First-principles data

[r²SCAN+rVV10] Tl3CeSe3 (P21/m, monoclinic): mean Bader basin volume (Tl) = 35.9 Å³, mean Bader basin volume (Ce) = 21.2 Å³, mean Bader basin volume (Se) = 33.1 Å³
[r²SCAN] Ba3Pb2SbO9 (P-1, triclinic): mean Bader basin volume (Ba) = 23.2 Å³, mean Bader basin volume (Pb) = 14.3 Å³, mean Bader basin volume (Sb) = 9.2 Å³, mean Bader basin volume (O) = 14.0 Å³
[r²SCAN] CuAg5Au2 (Pbam, orthorhombic): mean Bader basin volume (Cu) = 12.0 Å³, mean Bader basin volume (Ag) = 16.5 Å³, mean Bader basin volume (Au) = 19.3 Å³
[r²SCAN+U] CuIrF6 (P-1, triclinic): mean Bader basin volume (Cu) = 8.8 Å³, mean Bader basin volume (Ir) = 12.0 Å³, mean Bader basin volume (F) = 12.9 Å³
[r²SCAN] BaZn11Al (C2/m, monoclinic): mean Bader basin volume (Ba) = 24.3 Å³, mean Bader basin volume (Zn) = 16.4 Å³, mean Bader basin volume (Al) = 12.9 Å³
[r²SCAN] YAu2ZnGa2 (P-3m1, trigonal): mean Bader basin volume (Y) = 15.9 Å³, mean Bader basin volume (Au) = 24.7 Å³, mean Bader basin volume (Zn) = 13.4 Å³, mean Bader basin volume (Ga) = 16.5 Å³
[r²SCAN] CeGa (Cmcm, orthorhombic): mean Bader basin volume (Ce) = 25.5 Å³, mean Bader basin volume (Ga) = 27.2 Å³
[r²SCAN] Cs3Pb2PaO6 (P-3m1, trigonal): mean Bader basin volume (Cs) = 34.4 Å³, mean Bader basin volume (Pb) = 32.2 Å³, mean Bader basin volume (Pa) = 15.6 Å³, mean Bader basin volume (O) = 15.7 Å³
[r²SCAN+rVV10] W2MoTe4Se2 (P-6m2, hexagonal): mean Bader basin volume (W) = 16.4 Å³, mean Bader basin volume (Mo) = 14.7 Å³, mean Bader basin volume (Te) = 30.8 Å³, mean Bader basin volume (Se) = 25.7 Å³
[r²SCAN] LaErO3 (Pnma, orthorhombic): mean Bader basin volume (La) = 18.8 Å³, mean Bader basin volume (Er) = 12.3 Å³, mean Bader basin volume (O) = 14.5 Å³
[r²SCAN] Mg2AgGa2Al2 (C2/m, monoclinic): mean Bader basin volume (Mg) = 7.6 Å³, mean Bader basin volume (Ag) = 31.6 Å³, mean Bader basin volume (Ga) = 27.7 Å³, mean Bader basin volume (Al) = 16.1 Å³
[r²SCAN+rVV10] Rb5HfS4 (Pmmn, orthorhombic): mean Bader basin volume (Rb) = 34.1 Å³, mean Bader basin volume (Hf) = 15.6 Å³, mean Bader basin volume (S) = 43.6 Å³